Calculations on a chromium-for-tungsten substitution in tungsten mononitride in Pm-3m (chemical potentials bounded by the elemental phases or spontaneous vacancy formation, competing compounds not considered) with PBEsol on r²SCAN geometries (remark: not checked against measurements) yield a heat of solution of bulk chromium at the W-rich limit of 0.54 eV and a heat of solution of bulk chromium at the N-rich limit of -0.56 eV.

Calculations on interstitial P in NbSi2 in P6222 (most stable site, P next to 4 Si and 4 Nb, P taken from PH3 with release of H2) with r²SCAN+rVV10 on rescaled r²SCAN geometries (remark: not checked against measurements) yield an E_sol (no ZPE) of 2.85 eV and an impurity solution energy after r2SCAN zero-point correction of 2.68 eV.

With DD-PBE0 on r²SCAN geometries, we obtain for an additional cobalt atom in the amorphous Na2Si2O5 matrix (in charge state +3, EF = (E_VBM + E_CBM)/2, averaged over the most favourable site per cell) (remark: not checked against measurements; a learned potential made the glass) a solution energy with a gas-phase Co atom as reference of -1.45 eV.

With RPBE on rescaled r²SCAN geometries, we obtain for S trapped at a vacancy in Pt in Fm-3m (S next to 8 Pt, including the vacancy's formation, S taken from S2 gas) (remark: not checked against measurements; run without spin, though r2SCAN would give the crystal moments) an E_sol (no ZPE) of 0.69 eV and an impurity solution energy after r2SCAN zero-point correction of 0.72 eV.

With RPBE on r²SCAN geometries, we obtain for a titanium-for-osmium substitution in OsAl in Pm-3m (chemical potentials bounded by the elemental phases or spontaneous vacancy formation, competing compounds not considered) (remark: not checked against measurements) a heat of solution of bulk titanium at the Os-rich limit of -0.21 eV and a heat of solution of bulk titanium at the Al-rich limit of -0.94 eV.

Calculations on interstitial Cd in TiSi2 in Fddd with optB86b-vdW on r²SCAN geometries (remark: not checked against measurements; it pushes an atom of Si off its site) yield a Cd defect formation energy (reference: elemental bulk Cd) of 4.27 eV.

With RPBE on r²SCAN geometries, we obtain for a lanthanum-for-titanium substitution in dititanium nitride in P4_2/mnm (remark: not checked against measurements) a heat of solution of lanthanum (references: bulk La and bulk Ti) of 4.01 eV.

With RPBE on r²SCAN geometries, we obtain for a titanium-for-vanadium substitution in vanadium aluminium carbide in P6_3/mmc (remark: not checked against measurements) a heat of solution of titanium (references: bulk Ti and bulk V) of -0.34 eV.

Calculations on an additional rhodium atom in the amorphous Nb2O5 matrix (in charge state -1, EF = (E_VBM + E_CBM)/2, averaged over the most favourable site per cell) with r²SCAN (remark: not checked against measurements; a learned potential made the glass; the glass settled further in some cells) yield a solution energy with respect to elemental bulk Rh of 2.89 eV and a solution energy with a gas-phase Rh atom as reference of -2.52 eV.

Calculations on Br trapped at a vacancy of Ni in Ni2Al3 in P-3m1 (Br next to 7 Al, including the vacancy's formation, Br taken from HBr with release of H2, removed Ni referred to the pure element) with RPBE on rescaled r²SCAN geometries (remark: not checked against measurements) yield an E_sol (no ZPE) of 4.36 eV and an impurity solution energy after r2SCAN zero-point correction of 4.37 eV.

With r²SCAN, we obtain for an additional zinc atom in the amorphous Ni50Zr50 matrix (relaxed from the largest voids, site-averaged) (remark: not checked against measurements; a learned potential made the glass) a solution energy with respect to elemental bulk Zn of -0.01 eV and a solution energy at the saddle point of the lowest-barrier hop, relative to bulk Zn of 0.75 eV.

Calculations on one NO molecule in organosilicate glass (SiCOH) with one methyl group to each Si (modelled as Si22C22O33H66) (at one cell's lowest site, centred 2.72 Å from the nearest atom of the undisturbed glass, closest contact O to H 2.57 Å) with rev-vdW-DF2 on r²SCAN+rVV10 geometries (remark: not checked against measurements; the glass is a bond-switching model; the search can miss sites where the gas takes an electron or reacts) yield an E_sol (vs. free gas, < 0 if bound) of -0.25 eV.

Calculations on a lanthanum-for-tungsten substitution in tungsten monocarbide in P-6m2 with RPBE on r²SCAN geometries (remark: not checked against measurements; may not be converged with the cell's size) yield a heat of solution of lanthanum (references: bulk La and bulk W) of 6.82 eV.

Calculations on B bound to the Ti vacancy in Ti2AlN in P6_3/mmc (B next to 4 Al and 5 Ti, one Al atom moved from its own site to a site of Ti, including the vacancy's formation, B taken from α-rhombohedral B, removed Ti referred to the pure element) with RPBE on rescaled r²SCAN geometries (remark: not checked against measurements) yield an E_sol (no ZPE) of 4.05 eV.

With PBEsol on r²SCAN geometries, we obtain for a germanium-for-rhodium substitution in rhodium aluminide in Pm-3m (remark: not checked against measurements) a heat of solution of germanium (references: bulk Ge and bulk Rh) of 3.55 eV.

Calculations on a tin-for-nickel substitution in trinickel silicide in Pm-3m (chemical potentials bounded by the elemental phases or spontaneous vacancy formation, competing compounds not considered) with r²SCAN (remark: not checked against measurements) yield a heat of solution of bulk tin at the Ni-rich limit of 1.97 eV and a heat of solution of bulk tin at the Si-rich limit of 1.39 eV.

Calculations on O bound to the Mo vacancy in moly disilicide in I4/mmm (O neighboring 3 Si, incl. Mo vacancy formation, μ_O from H2O with H2 as product, μ_Mo from pure Mo) with r²SCAN (remark: not checked against measurements; vacancy energies converge slowly with the cell's size in this crystal) yield an E_sol (no ZPE) of 4.25 eV and a ZPE-corrected solution energy of 4.03 eV.

Calculations on an additional silver atom in the amorphous Si2N2O matrix (in charge state -1, EF = (E_VBM + E_CBM)/2, averaged over the most favourable site per cell) with HSE06 on r²SCAN geometries (remark: not checked against measurements; a learned potential made the glass; the guest binds to a flaw of the glass in some cells) yield a solution energy with a gas-phase Ag atom as reference of 0.03 eV.

With PBEsol on r²SCAN geometries, we obtain for Sc on Ru's site in RuSi in Pm-3m (rich limits set by the pure elements or spontaneous vacancies, ignoring other compounds) (remark: not checked against measurements; may not be converged with the cell's size) a heat of solution of bulk scandium at the Ru-rich limit of 1.36 eV and a heat of solution of bulk scandium at the Si-rich limit of 0.44 eV.

With r²SCAN on r²SCAN+rVV10 geometries, we obtain for one triplet O2 molecule in non-crystalline Nb2O5 (lowest-energy site in one cell, centered 2.87 Å from the nearest atom of the pristine glass, shortest O–O contact 2.92 Å) (remark: not checked against measurements; a learned potential made the glass; the search can miss sites where the gas takes an electron or reacts) an E_sol (vs. free gas, < 0 if bound) of -0.05 eV.

With PBEsol on r²SCAN geometries, we obtain for the osmium interstitial in cobalt disilicide in Fm-3m (remark: not checked against measurements) an Os defect formation energy (reference: elemental bulk Os) of 0.30 eV.

Calculations on a hafnium-for-iridium substitution in iridium monosilicide in Pnma (chemical potentials bounded by the elemental phases or spontaneous vacancy formation, competing compounds not considered) with RPBE on r²SCAN geometries (remark: not checked against measurements) yield a heat of solution of bulk hafnium at the Ir-rich limit of 0.33 eV and a heat of solution of bulk hafnium at the Si-rich limit of -1.00 eV.

Calculations on the tin interstitial in zirconium(IV) carbide in Fm-3m with optB86b-vdW on r²SCAN geometries (remark: not checked against measurements; it pushes an atom of C off its site) yield a Sn defect formation energy (reference: elemental bulk Sn) of 8.43 eV.

With r²SCAN+rVV10 on r²SCAN geometries, we obtain for an additional ruthenium atom in the amorphous GeSe matrix (in charge state -1, EF = (E_VBM + E_CBM)/2, averaged over the most favourable site per cell) (remark: not checked against measurements; a learned potential made the glass; charge or spin leaves the guest in some cells; an electronic state is unsure) a solution energy with respect to elemental bulk Ru of -0.41 eV and a solution energy with a gas-phase Ru atom as reference of -7.08 eV.